At the r2SCAN ΔSCF on r2SCAN+rVV10 geometries level, a surface Hf atom (bonded to 6 O, and to O of the adsorbate; 1.8 Å below the adsorbate-free surface's top heavy atom; one of 2 alike) beside reacted BuPO3H2 (split into C4H10O3P (on Hf) and H (on O)) on hydroxylated monoclinic HfO2(-111), with 2.3 terminal OH and 2.3 bridging OH per nm² (coverage 0.76 per nm²) (remark: its lab check passed, but had no case like this; other products may be lower; less sure for a transition metal in a compound) shows a ΔE_B(Hf 4f7/2) relative to the substrate line of 0.12 eV, a Hf 4f7/2 BE shift from the substrate line (initial-state part only) of 0.04 eV and a final-state relaxation term in BE(Hf 4f7/2) − BE(substrate Hf 4f7/2) of 0.08 eV.